First-principles data

## Ni3IrSi4 [Pm, #6], Si_{Ni}× (site 1 of 3), 32 atoms/cell
DFT-r2SCAN results
density of states N(E) averaged over approximately EF ± 0.4 eV: 0.284 states/eV per atom